First-principles data

Sr2ZrTiO6 in Fm-3m, No. 225 | r2SCAN | highest NQR line (O) 0.057 MHz
Zr4PN2S in P-6m2 | r2SCAN | highest NQR line (S) 2.69 MHz
elpasolite Cs2KTbCl6 | r2SCAN+rVV10 | highest NQR line (Cl) 1.75 MHz
Ba2BiScO6 in Fm-3m | r2SCAN | highest NQR line (O) 1.65 MHz
Cs2NaAlCl6 in Fm-3m, No. 225 | r2SCAN+rVV10 | highest NQR line (Cl) 11.2 MHz
Ba2LaVO6 in Fm-3m | r2SCAN | highest NQR line (O) 0.068 MHz
Fr2RbCeCl6 in Fm-3m, No. 225 | r2SCAN+U | highest NQR line (Cl) 0.963 MHz
Cs2LiBiCl6 in Fm-3m, No. 225 | r2SCAN+rVV10 | highest NQR line (Cl) 9.68 MHz
Li2BaSrH6 in Fm-3m, No. 225 | r2SCAN | highest NQR line (H) 0.0081 MHz
Sr2YPdO6 in Fm-3m, No. 225 | r2SCAN | highest NQR line (O) 1.66 MHz
Sr2NiPtZn6 in Fm-3m, No. 225 | r2SCAN | highest NQR line (Zn) 11.6 MHz
KMgInBr6 in P-31c | r2SCAN+rVV10 | highest NQR line (Br) 87.7 MHz
Rb2BiCuBr6 in Fm-3m, No. 225 | r2SCAN+rVV10 | highest NQR line (Br) 106 MHz
K2LaNpO6 in Fm-3m, No. 225 | r2SCAN | highest NQR line (O) 0.517 MHz
Cs2PbGeBr6 in Fm-3m, No. 225 | r2SCAN+rVV10 | highest NQR line (Br) 90.5 MHz
Ac2AlRhO6 in Fm-3m | r2SCAN | highest NQR line (O) 1.56 MHz